Calculated properties

Q: What does r²SCAN give for Ba2MnTeSe2 in Pnma?
A: The average on-site plus induced spin moment μs per Mn is 4.92 μB.